Computed values

[ωB97M-V/SMD//B3LYP-D4] Ge–N bond scission by HCl(aq) in the GeF3-NH2 cluster model of an oxidized Ge nitride surface, 3 further explicit waters, etchant at 1 mol/L, its parts already together, associative path (remark: this method missed its lab check; no saddle was found, so a constrained structure stands in for it): electronic energy of the first transition state relative to the separated reactants (Ge-Cl forms) = -24.5 kJ/mol
[ωB97M-V/SMD//B3LYP-D4] SiF3–NHCH3 + H2O (aqueous Si–N cleavage assisted by H3PO4, SiCN cluster model), 3 further explicit waters, etchant at 1 mol/L, associative path (remark: this method missed its lab check; no saddle was found, so a constrained structure stands in for it): electronic energy of the first transition state relative to the separated reactants (Si-O forms) = -27.9 kJ/mol